DFT results

15R-SiC (R3m, #160), W substitutional on Si (site 4 of 5), 1/35 substitution | r2SCAN | ΔE_sub 4.52 eV